Cd₃S₃SnTe in Amm2, no. 38 was studied in SCAN (remark: doubtful: it includes the strain energy of another functional's geometry), where its enthalpy of formation equals -0.5 eV/atom.

Ba₃O₆SrZn₂ in C2, no. 5 was studied in PBEsol, where its enthalpy of formation equals -2.2 eV/atom.

SnTi₈ in I4/mmm, no. 139 was studied in r2SCAN, where its enthalpy of formation equals -0.1 eV/atom.

Within RPA@r²SCAN, Ti3MoRu2 in P4/mmm is found to have an enthalpy of formation of -0.5 eV/atom.